Formula, Symmetry, System, Functional, Remark, Result
gaseous ZnMe(OAc), -, name: (acetato)(methyl)zinc, B2GP-PLYP-D3(BJ)//ωB97X-D3(BJ), not checked against measurements; the ion is at best metastable, adiabatic electron affinity -0.05 eV; anion vertical detachment energy 1.02 eV
InGaZnO4 with an amorphous structure, -, "O atom (neighbours Ga at 1.90 Å (which has 4 O), In at 2.24 Å (5 O), In at 2.25 Å (6 O), In at 2.37 Å (5 O)), defect-free quenched configuration #3, spectral broadening 1 eV, measured ZnO peak used as the energy calibration standard", LAK with a full core hole on r2SCAN geometries, such values missed their lab check; a learned potential made the glass, onset of the O K-edge absorption (where the cross-section reaches 0.25 Mb) 531.86 eV; centroid of the O K-edge absorption (over 528 to 548 eV) 538.09 eV; peak energy of the O K-edge absorption (1st of 3 peaks) 533.5 eV; peak energy of the O K-edge absorption (2nd of 3 peaks) 537.3 eV; peak energy of the O K-edge absorption (3rd of 3 peaks) 546.0 eV
C14 Laves phase LuOs2, -, cell and coordinates from the r²SCAN meta-GGA, r2SCAN + spin-orbit coupling + Boltzmann transport with a constant mean free path, the same calculation in r2SCAN missed its lab check; a component's sign depends on the scattering that is assumed; so anisotropic that a polycrystal's value can lie far from the mean, ordinary weak-field Hall coefficient at 295 K (negative if electron-like) (field along a) -0.031 ×10⁻¹⁰ m³/C; ordinary weak-field Hall coefficient at 295 K (negative if electron-like) (field along c) -0.842 ×10⁻¹⁰ m³/C; ordinary weak-field Hall coefficient at 295 K (negative if electron-like) (averaged over directions) -0.301 ×10⁻¹⁰ m³/C
gas-phase dissociative ionization e⁻ + Me2C=CH2 → CH3CCH2 + CH3⁺ + 2 e⁻, -, parent molecule: isobutene, r2SCAN-D4//ωB97X-D3(BJ), -, thermochemical threshold energy at 0 K 13.97 eV
gas-phase ion-pair formation e⁻ + SiCpH → SiH⁺ + Cp⁻ + e⁻, -, -, B2GP-PLYP-D3(BJ)//ωB97X-D3(BJ), not checked against measurements, thermochemical threshold energy at 0 K 9.16 eV
amorphous SiO2 film surface with an areal OH density of 4.1/nm², -, "reaction O-[C2H6ClSi]* + MoO2Cl2 → O-MoOCl2(O[C2H6ClSi])* at a full inhibitor layer of dichlorodimethylsilane (bound by SiMe2Cl2 + H* → SiC2H6Cl* + HCl; 2.8 per nm²), lateral cell area 1.45 nm², under 10 Pa of gas", transition-state theory on optB88-vdW//r2SCAN+rVV10, "not checked against measurements; one patch of a glass that a learned potential made; the product can fall back, so it assumes a further step that takes 1 s; the slab has a lower form; with estimated vibrations", "log10 of the net rate per site in s⁻¹, ignoring competing reactions (250 °C) -11.2; log10 of the net rate per site in s⁻¹, ignoring competing reactions (400 °C) -10.6; log10 of the net rate per site in s⁻¹, ignoring competing reactions (550 °C) -11.2"
zinc-blende SiGe, F-43m, "Cu on Si's site, an ordered alloy, charge -2, spin 1/2, about Cs symmetry, nucleus: Ge with 4 Si at 2.40 to 2.41 Å, 3.99 Å from the atom with the most spin, mean of 2 alike", HSE06, the isotropic part lacks core polarization, isotropic ⁷³Ge hyperfine coupling a -8.81 MHz; axial ⁷³Ge hyperfine coupling b (A∥ = a + 2b) -1.62 MHz
acetic acid adsorbed on bare bixbyite Y2O3(111), -, "adsorbed as the whole molecule, 0.52 per square nanometre", r2SCAN+rVV10, "at best metastable, as a reacted form is lower in r2SCAN+rVV10", net Bader charge on the adsorbate -0.28 e; vacuum level shift on adsorption 0.12 eV